| Crystal | Space group | Case | Functional | Remark | Result |
|---|---|---|---|---|---|
| α-cristobalite SiO2(101) with 4.9 single silanols per nm² | - | C atom (in C7H12HfNO; bonded to 3 H and N; one of 2 alike) of the adsorbed product of the step O-Hf(C5H5)(NMe2)2* + H2O → O-Hf(C5H5)(NMe2)(OH)* + HNMe2 (earlier: HfCp(NMe2)3 binds at O-H and loses NMe2 as HNMe2), coverage 0.61 per nm² | r2SCAN ΔSCF on r2SCAN+rVV10 geometries | its lab check passed, but had no case like this; the product may have lower forms | C 1s BE (vs. E_vac of the adsorbate-free surface, one-point calibration to experiment) 291.03 eV |
| ordered inverse spinel zinc orthostannate | P4_122 | La_{Zn} defect, on the 4c site with 4 O neighbours at a mean 1.99 Å | DD-RSH-CAM | a further charge may be stable; this method missed its lab check | most positive stable charge 1 e; lowest stable charge state 0.00 e |
| Mg in place of one Ni atom 3.8 Å below the Ni-terminated δ-Ni2Si(100) surface | - | axes b < a < c | rev-vdW-DF2 | this method missed its lab check on pure metals; the clean slab may be magnetic | Mg-for-Ni substitutional energy E_subst (reference states: pure solid Mg, pure ferromagnetic solid Ni) 1.47 eV |
| perovskite CaTiO3 with 3 La for Ca and 3 Al for Ti in 8 formula units | - | one quasi-random cell, stress-free, space group P1, pseudocubic axes a ≤ b ≤ c | DFT-LDA | not checked against measurements; the perovskite cell's tilts and polarity may come from its cation order; includes local shifts around the defects | average polar displacement of Ti along a 0.000 Å; average polar displacement of Ti along b 0.016 Å; c component of the average Ti polar displacement 0.043 Å |
| one more CH3 adsorbate on a Rh(111) slab preloaded with 6.0 CH3 per nm² | - | 1.01 nm² cell | rev-vdW-DF2 | - | d_min(C–Rh), adsorbate C to surface Rh 2.26 Å; d(C–H) in the adsorbate 1.12 Å |
| the reaction RuCl2(CO)3* + Zn(C2H5)* → Zn(C2H5)Cl* + RuCl(CO)3* on Ru(0001) | - | - | RPBE//rev-vdW-DF2 | only an estimate, as no saddle converged; a reactant or product has no intact minimum | ΔE‡ from the separately adsorbed reactants 1.22 eV |
| amorphous ternary oxide containing indium and gallium in a mole ratio of 1 to 1 | - | O atom (bonded to 1 In and 2 Ga; 2.92 Å from the defect) at interstitial H (charge -1; as a hydroxyl; nearest metals Ga at 2.4 Å, In at 2.6 Å, Ga at 2.9 Å, Ga at 3.0 Å and Ga at 3.1 Å) | HSE06 on r2SCAN geometries | such values missed their lab check; a learned potential made the glass; metals trap two of the electrons, and in HSE06 such forms are almost never as stable as charge +1; includes a lasting rearrangement of the glass | ¹⁷O quadrupole coupling C_Q (eQV_zz/h) 5.97 MHz |
| chlorine-covered silicon (001)-2×1 surface with its in-plane lattice parameter changed by +1.5% | - | reaction SiH4(g) + Cl* → H* + SiH3Cl(g) (exchange with a surface group; the two bonds swap partners) at a surface Si atom, 2.44 nm² cell | transition-state theory on RPBE//r2SCAN+rVV10 | not checked against measurements | log10(rate/s⁻¹) per free site from the gas at 1 Torr, 400 °C -13.1; log10(rate/s⁻¹) per free site from the gas at 1 Torr, 600 °C -9.3; log10(rate/s⁻¹) per free site from the gas at 1 Torr, 800 °C -6.9; log10(rate/s⁻¹) per free site from the gas at 1 Torr, 1000 °C -5.3 |